Simulation summary

Q: What does r2SCAN give for Cr3Fe9O16 [Pmm2]?
A: The net magnetization is 0.0 Bohr magnetons per atom.

Q: What does PBE give for SmZnSi [P4/nmm]?
A: The net magnetization is 2.0 Bohr magnetons per atom.

Task: estimate the HSE06 result for CrTaTe4 [Cmmm].
Answer: net magnetization 0.5 Bohr magnetons per atom

Task: estimate the PBE+U result for Ca4Fe6MoO16 [Fmm2].
Answer: net magnetization 0.0 Bohr magnetons per atom

Q: What does PBE+U give for NaBaVO4 [P3m1]?
A: The net magnetization is 0.0 Bohr magnetons per atom.

Q: What does PBEsol give for V2MoSe6 [P42/mnm]?
A: The net magnetization is 0.1 Bohr magnetons per atom.

Q: What does PBEsol give for antiperovskite Co3SnC ((001) biaxial strain, ε = -1.2%)?
A: The net magnetization is 0.3 Bohr magnetons per atom.

Q: What does PW91 give for Mn2CoNiSb2 [R3m] (under 12 GPa)?
A: The net magnetization is 1.2 Bohr magnetons per atom.

Task: estimate the PBE result for K2MnPI [Ima2] (spins alternating (110) planes).
Answer: net magnetization 0.0 Bohr magnetons per atom

Task: estimate the HSE06 result for V2PBr [Amm2] (under 10 GPa).
Answer: net magnetization 0.0 Bohr magnetons per atom

Q: What does LDA give for KNaFeF4 [Fmm2]?
A: The net magnetization is 0.0 Bohr magnetons per atom.

Q: What does PBEsol give for FePtPdNi [Pmmm] (+1% uniaxial strain along [010])?
A: The net magnetization is 1.2 Bohr magnetons per atom.

Q: What does revPBE give for HgMn [P4/mmm] (same cell size and shape as PtMn)?
A: The net magnetization is 0.0 Bohr magnetons per atom.

Task: estimate the HSE06 result for cupric selenate [Cmcm].
Answer: net magnetization 0.2 Bohr magnetons per atom

Task: estimate the PBEsol result for Nb3VSe4Te4 [P3m1] ((10-10) biaxial strain, ε = +3%).
Answer: net magnetization 0.1 Bohr magnetons per atom

Task: estimate the PBEsol result for WTi3O8 [C2/m] (-1% biaxial strain in the (001) plane) (remark: doubtful: the run may have ended in a false, metastable or unconverged electronic or spin state).
Answer: net magnetization 0.1 Bohr magnetons per atom